DFT results

Calculations on the reaction Ti(N(CH3)2)2Cl2* → Ti(CH3NCH2)(N(CH3)2)Cl2* + H* on Si-terminated C54-TiSi2(111) precovered with 3.7 N(CH3)2 per nm² (supercell area of 1.36 nm²) with harmonic transition-state theory on rev-vdW-DF2 (remark: this method missed its lab check on clean surfaces' barriers; may be too fast, as any rise to the separated fragments isn't counted) yield a log10 of the forward rate constant in s⁻¹ (200 °C) of -3.5, a log10 of the forward rate constant in s⁻¹ (300 °C) of -0.8, a log10 of the forward rate constant in s⁻¹ (400 °C) of 1.2 and a log10 of the reaction probability per collision from the gas (300 °C, if the layer doesn't block it) of -14.5. Calculations on the cleavage of adsorbed Si$_2$Cl$_6$ to adsorbed SiCl$_2$SiCl$_3$ plus adsorbed Cl on Ni-terminated δ-Ni$_2$Si(100) (b < a < c) precovered to 22.9 Ni per nm² (supercell area of 1.05 nm²) with harmonic transition-state theory on RPBE//rev-vdW-DF2 (remark: the saddle is mainly another motion than the bond's breaking; may be too fast, as any rise to the separated fragments isn't counted; the reactant is unbound in this method, so this means little) yield a log10 of the forward rate constant in s⁻¹ (200 °C) of 11.2, a log10 of the forward rate constant in s⁻¹ (300 °C) of 11.4 and a log10 of the forward rate constant in s⁻¹ (400 °C) of 11.5. Calculations on the reaction Ni(CH2CHCH2)(Cp)* → Ni(cyclo[CCHCHCHCH])(CH2CHCH2)* + H* on Al/Ni-terminated NiAl(110) precovered with 22.4 Ni per nm² (supercell area of 0.94 nm²) with harmonic transition-state theory on rev-vdW-DF2 (remark: this method missed its lab check on clean surfaces' barriers; the surface itself rearranges; the program warned about an electronic state; an adsorbate's ring lies on the surface, and has nearly left its metal; an adsorbed state may be short-lived; the barrier may be too high, as the path starts above the reactants' lowest state; only an estimate, as no saddle converged; may be too fast, as any rise to the separated fragments isn't counted) yield a log10 of the forward rate constant in s⁻¹ (200 °C) of 4.3, a log10 of the forward rate constant in s⁻¹ (300 °C) of 5.8 and a log10 of the forward rate constant in s⁻¹ (400 °C) of 6.9. With harmonic transition-state theory on r2SCAN+rVV10//rev-vdW-DF2, we obtain for the reaction Ti(CH3CH(CH3)O)2* → TiO(CH3CH(CH3)O)* + CH3CHCH3* on N/Ti-terminated TiN(100) (remark: the same calculation in rev-vdW-DF2 missed its lab check on barriers; the barrier may be too low, as DFT didn't follow the whole path) a log10 of the forward rate constant in s⁻¹ (200 °C) of -0.5, a log10 of the forward rate constant in s⁻¹ (300 °C) of 2.0, a log10 of the forward rate constant in s⁻¹ (400 °C) of 3.7 and a log10 of the backward rate constant in s⁻¹ (300 °C, per site at unit coverages) of -2.7. With harmonic transition-state theory on optB88-vdW//rev-vdW-DF2, we obtain for CH$_3$CHCH$_2$(a) → CH$_3$CHCH(a) + H(a) on the Rh(100) facet (remark: the same calculation in rev-vdW-DF2 missed its lab check on barriers) a log10 of the forward rate constant in s⁻¹ (200 °C) of 9.2, a log10 of the forward rate constant in s⁻¹ (300 °C) of 9.9, a log10 of the forward rate constant in s⁻¹ (400 °C) of 10.3, a log10 of the backward rate constant in s⁻¹ (300 °C, per site at unit coverages) of 8.3 and a log10 of the reaction probability per collision from the gas (300 °C) of 0.0. With harmonic transition-state theory on rev-vdW-DF2, we obtain for N$_2$H$_4$* → 2 NH$_2$* on Cl-precovered Mo(110) (5.3 Cl/nm²) (supercell area of 1.12 nm²) (remark: this method missed its lab check on clean surfaces' barriers; the layer rearranges into a higher form than its reference, and a lower one may exist) a log10 of the forward rate constant in s⁻¹ (200 °C) of 11.1, a log10 of the forward rate constant in s⁻¹ (300 °C) of 11.5, a log10 of the forward rate constant in s⁻¹ (400 °C) of 11.8 and a log10 of the backward rate constant in s⁻¹ (300 °C, per site at unit coverages) of -8.9. With harmonic transition-state theory on r2SCAN+rVV10//rev-vdW-DF2, we obtain for the reaction CH3C(CH2)N* → CH3CN* + CH2* on Si-terminated CoSi2(111) precovered with 2.7 Co per nm² (1.12 nm² cell) (remark: the same calculation in rev-vdW-DF2 missed its lab check on clean surfaces' barriers; may include the slab's own magnetism) a log10 of the forward rate constant in s⁻¹ (200 °C) of -3.1, a log10 of the forward rate constant in s⁻¹ (300 °C) of -0.1, a log10 of the forward rate constant in s⁻¹ (400 °C) of 1.9 and a log10 of the backward rate constant in s⁻¹ (300 °C, per site at unit coverages) of 4.3. Calculations on CCCC(CF)O* → CCCC(C)O* + F* on Al/Cu-terminated θ-CuAl$_2$(101) with harmonic transition-state theory on optB88-vdW//rev-vdW-DF2 (remark: the same calculation in rev-vdW-DF2 missed its lab check on barriers; the surface itself rearranges; the barrier may be far too high, as the top wasn't joined to the reactant; no saddle, as the path falls straight to the products) yield a log10 of the forward rate constant in s⁻¹ (200 °C) of 5.2, a log10 of the forward rate constant in s⁻¹ (300 °C) of 6.6 and a log10 of the forward rate constant in s⁻¹ (400 °C) of 7.6. Calculations on the reaction SiHF2* → SiF2* + H* on Si-terminated HfSi(210) (axes b < c < a) with harmonic transition-state theory on rev-vdW-DF2 (remark: this method missed its lab check on barriers) yield a log10 of the forward rate constant in s⁻¹ (200 °C) of 10.6, a log10 of the forward rate constant in s⁻¹ (300 °C) of 11.0, a log10 of the forward rate constant in s⁻¹ (400 °C) of 11.3 and a log10 of the backward rate constant in s⁻¹ (300 °C, per site at unit coverages) of 11.5. With harmonic transition-state theory on optB88-vdW//rev-vdW-DF2, we obtain for the reaction CH$_3$CH$_2$OH* → CH$_3$CH$_2$O* + H* on Ru(0001) precovered with 2.9 TMM per nm² (1.02 nm² cell, tmm: trimethylenemethane) (remark: the same calculation in rev-vdW-DF2 missed its lab check on clean surfaces' barriers) a log10 of the forward rate constant in s⁻¹ (200 °C) of 4.9, a log10 of the forward rate constant in s⁻¹ (300 °C) of 6.1, a log10 of the forward rate constant in s⁻¹ (400 °C) of 6.9, a log10 of the backward rate constant in s⁻¹ (300 °C, per site at unit coverages) of 4.3 and a log10 of the reaction probability per collision from the gas (300 °C, if the layer doesn't block it) of -6.1. With harmonic transition-state theory on rev-vdW-DF2, we obtain for the reaction Rh(CH2CHCH2)(CO)2* + H* → Rh(CO)2* + CH3CHCH2* on Al/Rh-terminated RhAl(110) precovered with 7.9 H per nm² (1.01 nm² cell) (remark: this method missed its lab check on clean surfaces' barriers; the barrier may be too low, as DFT didn't follow the whole path; DFT didn't follow the whole path; may be too fast, as any rise to the separated fragments isn't counted) a log10 of the forward rate constant in s⁻¹ (200 °C, per site at unit coverages) of 4.6, a log10 of the forward rate constant in s⁻¹ (300 °C, per site at unit coverages) of 6.1 and a log10 of the forward rate constant in s⁻¹ (400 °C, per site at unit coverages) of 7.1. Calculations on the reaction CCHCHC* → CHCHC* + C* on Al-terminated Ni2Al3(10-11) with harmonic transition-state theory on RPBE//rev-vdW-DF2 yield a log10 of the forward rate constant in s⁻¹ (200 °C) of -2.8, a log10 of the forward rate constant in s⁻¹ (300 °C) of 0.0, a log10 of the forward rate constant in s⁻¹ (400 °C) of 1.9 and a log10 of the backward rate constant in s⁻¹ (300 °C, per site at unit coverages) of -4.3. Calculations on SiH$_4$* dissociation to SiH$_3$* and H* on the Ni/Si-terminated NiSi(111) surface at a preadsorbed Cl coverage of 6.9 nm⁻² (supercell area of 1.16 nm²) with harmonic transition-state theory on optB88-vdW//rev-vdW-DF2 (remark: the same calculation in rev-vdW-DF2 missed its lab check on clean surfaces' barriers) yield a log10 of the forward rate constant in s⁻¹ (200 °C) of 7.9, a log10 of the forward rate constant in s⁻¹ (300 °C) of 8.7 and a log10 of the forward rate constant in s⁻¹ (400 °C) of 9.3. With harmonic transition-state theory on optB88-vdW//rev-vdW-DF2, we obtain for the reaction MoH(Cp)* → MoH* + (Cp)* on Mo/Si-terminated tetragonal MoSi2(110) (remark: the same calculation in rev-vdW-DF2 missed its lab check on barriers; the saddle has no imaginary mode on a rigid slab) a log10 of the forward rate constant in s⁻¹ (200 °C) of -14.0, a log10 of the forward rate constant in s⁻¹ (300 °C) of -9.1, a log10 of the forward rate constant in s⁻¹ (400 °C) of -5.7 and a log10 of the backward rate constant in s⁻¹ (300 °C, per site at unit coverages) of 10.8. With harmonic transition-state theory on RPBE//rev-vdW-DF2, we obtain for H$_2$O* → OH* + H* on Ir(211) precovered with 1.8 CH$_2$CHCH$_2$/nm² (supercell area of 1.09 nm²) a log10 of the forward rate constant in s⁻¹ (200 °C) of 9.4, a log10 of the forward rate constant in s⁻¹ (300 °C) of 10.0, a log10 of the forward rate constant in s⁻¹ (400 °C) of 10.4 and a log10 of the backward rate constant in s⁻¹ (300 °C, per site at unit coverages) of 3.7. Calculations on the reaction AlCl3* → AlCl2* + Cl* on Al-terminated γ-TiAl(110) precovered with 17.5 Al per nm² (1.37 nm² cell) with harmonic transition-state theory on optB88-vdW//rev-vdW-DF2 (remark: the same calculation in rev-vdW-DF2 missed its lab check on clean surfaces' barriers; may be too fast, as any rise to the separated fragments isn't counted) yield a log10 of the forward rate constant in s⁻¹ (200 °C) of 9.9, a log10 of the forward rate constant in s⁻¹ (300 °C) of 10.4, a log10 of the forward rate constant in s⁻¹ (400 °C) of 10.8 and a log10 of the reaction probability per collision from the gas (300 °C) of 0.0.